DFT results

We ran RPBE on grain boundary diffusion of Ta along the Σ5 (210)[001] symmetric tilt grain boundary in fcc Ir (remark: the same calculation in r2SCAN missed its lab check) and found that its energy change on segregation from the lowest-energy site in bulk Ir (negative if energetically favourable) is -0.16 eV.